Computed values

ReAg2Cl6 (R-3), sheet, 1 layer / rev-vdW-DF2 / ΔEf: -0.6 eV/atom